Computed values

tetragonal ZnF2(100) on a monoclinic In2Ge2O7(111) substrate was studied in r2SCAN+rVV10 with HSE06 band edges, where its valence offset (film less substrate) equals -1.68 eV and its conduction offset (film less substrate) equals 0.600 eV.